Simulation summary

Crystal & Symmetry & Case & Theory & Remark & Result \\
\hline
gaseous CuCp(NCMe) & - & name: (acetonitrile)(cyclopentadienyl)copper & G0W0@ωB97X-D3(BJ)//ωB97X-D3(BJ) & not checked against measurements & IE of occupied level 1, numbered from the top with degenerate levels merged 6.8 eV; IE of occupied level 2, numbered from the top with degenerate levels merged 8.3 eV; IE of occupied level 3, numbered from the top with degenerate levels merged 8.8 eV; IE of occupied level 4, numbered from the top with degenerate levels merged 9.3 eV; IE of occupied level 5, numbered from the top with degenerate levels merged 12.0 eV; IE of occupied level 6, numbered from the top with degenerate levels merged 12.2 eV \\
Ni2Si (dinickel silicide) & Pnma, No. 62 & vacancy-assisted Ir migration, on Ni's site, paired with a vacancy of Ni, axes b < a < c, rich limits set by the pure elements or spontaneous vacancies, ignoring other compounds & optB86b-vdW on r2SCAN geometries & the same calculation in r2SCAN missed its lab check; diffusion in real samples may be far faster & activation energy of diffusion with equilibrium vacancies, Ni-rich 2.38 eV; activation energy of diffusion with equilibrium vacancies, Si-rich 1.58 eV \\
Co(CH2CHCH2)(CO)3* ⟶ Co(CO)3* + CH2CHCH2* on Co/Si-terminated CoSi(100) with an H areal density of 15.4 atoms per nm² & - & 1.56 nm² cell & harmonic transition-state theory on r2SCAN+rVV10//rev-vdW-DF2 & the same calculation in rev-vdW-DF2 missed its lab check on clean surfaces' barriers; an adsorbed state may be short-lived; DFT didn't follow the whole path; the slab's lower magnetic state isn't used; may be too fast, as any rise to the separated fragments isn't counted & log10 k_fwd (s⁻¹) at 200 °C 5.6; log10 k_fwd (s⁻¹) at 300 °C 7.0; log10 k_fwd (s⁻¹) at 400 °C 8.0 \\
GaN (gallium mononitride) & - & Mg_Ga–Si_Ga complex, charge 0, C1 symmetry, local vibrational mode: the 2nd highest of 9, mainly a stretch of N-Si & RPBE at r2SCAN's lattice & may lie within the host's longitudinal optical band & ν_harm 769 cm^-1 \\